DFT results

We ran HSEsol on Cu2AlInW4O16 (space group C2, no. 5) and found that its directionally averaged hole effective mass (harmonic mean) is 3.628 m_0, its Hill shear modulus is 56.82 GPa, its E_Hill is 150.2 GPa, its Γ-point frequency of the computational cell's topmost phonon branch is 941.5 cm^-1, its formation energy referenced to the C2/c phases of CuInW2O8 and CuAlW2O8 is 12.79 meV/atom and its ν_VRH is 0.322.
When RbCuSeTe2 (space group C2/c, no. 15) is calculated with r²SCAN+D4+SOC (remark: doubtful: it includes the strain energy of another functional's geometry), the enthalpy of formation is -0.42 eV per atom.
When BaBiO2Br (space group I4mm, no. 107) (cell parameters taken from BaBiO2I) is calculated with GW (G0W0@r²SCAN), the calculated bandgap energy is 2.83 eV.
We ran OFR2 on SrMg3Ag2 (space group P6/mmm, no. 191) and found that its enthalpy of formation is -0.19 eV per atom.
When OsGaCl6 (space group R-3m, no. 166) is calculated with PET-OMat-S (machine-learned potential) (remark: not the ground state), the elastic tensor component C44 is 1.28 GPa, the Γ-point frequency of the computational cell's topmost phonon branch is 329.2 cm^-1 and the ν_VRH is 0.246.
When AgAuCl4 (space group C2/c) is calculated with rVV10, the enthalpy of formation is -0.54 eV per atom.
When Ni4N (space group Pm-3m, no. 221) (-2.4% biaxial strain parallel to (001), zero out-of-plane strain) is calculated with OFR2, the net spin moment is 0.24 μ_B/atom.
When SrGaN (space group P4/nmm, no. 129) (ε_[100] = -3%, uniaxial) is calculated with DFT-r2SCAN (remark: doubtful), the frequency of the lowest Γ-point optical mode (negative values denote imaginary frequencies) is 57.32 cm^-1.
When LuBrI2 (space group P21/m, no. 11) (biaxially strained by +0.75% in the (010) plane) is calculated with rVV10, the total energy per atom referenced to zero strain is 0.233 meV/atom and the average of the two in-plane principal stresses (tension taken as positive) is 0.196 GPa.
We ran DFT (LDA) on RhAl3S6 (space group R-3, no. 148) (ε_[0001] = -0.8%, uniaxial) and found that its total energy per atom referenced to zero strain is 0.328 meV/atom and its uniaxial normal stress (compression negative) is -0.759 GPa.
When Ba3ZrSn2O9 (space group P-3m1, no. 164) is calculated with HSE06+BSE, the BSE refractive index at 589 nm is 2.162.
When Pt2NiAl3 (space group R3m, no. 160) (+1% biaxial strain parallel to (11-20), zero out-of-plane strain) is calculated with DFT-r2SCAN, the average nearest-neighbor distance is 2.516 Å, the min. Pt–1NN distance is 2.493 Å and the maximum first-shell Pt–neighbour separation r_max is 2.623 Å.
We ran DFT-PBEsol on Cs3HF2 (space group P-3m1, no. 164) (remark: without LO-TO splitting) and found that its top zone-centre optical mode is 680 cm^-1.
We ran DFT-PBEsol on MgZr2Pd3 (space group P4/mmm) and found that its enthalpy of formation is -0.65 eV per atom.
We ran PET-OMat-S (machine-learned potential) on MgAgGaTe3 (space group Cm, no. 8) and found that its V/N is 32.8 Å³/atom.
When BaAgBSe3 (space group C2/m) (at 6 GPa) is calculated with DFT-HSE06, the V/N is 22.7 Å³/atom.